Calculated properties

TPSS gives Nb2Mo2VCr3C4 (I4mm) a mean density of states in a window of roughly ±0.4 eV centred on EF of 0.637 states/eV per atom. HSE06 predicts that cubic MgScCu2 (Fm-3m) has an E_form of -0.2 eV per atom. r2SCAN predicts that tetragonal TaSi (I4_1md) has a softest optical mode frequency at q = 0 (negative if unstable) of 102.3 cm⁻¹. r2SCAN gives rhombohedral Ti2NAs (R3m) a basal-plane ρλ of 37.39 10⁻¹⁶ Ω m² and an out-of-plane (c-axis) ρλ product of 42.35 10⁻¹⁶ Ω m².